compound; space group; system; theory; remark; result
ZrN; No. 225; V_Zr–Br complex, Br next to 6 N and 4 Zr; r²SCAN+rVV10 on rescaled r²SCAN geometries; "not checked against measurements; the small cell strains the interstitial, raising its energy"; "binding energy of interstitial bromine to the vacancy excluding ZPE (positive for attraction) 4.73 eV; energy released when the vacancy captures an interstitial Br atom (positive if exothermic, with r²SCAN zero-point correction) 4.74 eV"
TaC; No. 225; V_Ta–Br complex, Br next to 5 Ta and 9 C, host C displaced off the lattice sites; DFT-r2SCAN; "not checked against measurements; the small cell strains the interstitial, raising its energy"; "binding energy of interstitial bromine to the vacancy excluding ZPE (positive for attraction) 4.85 eV; interstitial Br–vacancy binding energy including zero-point energy (positive = attractive) 4.86 eV"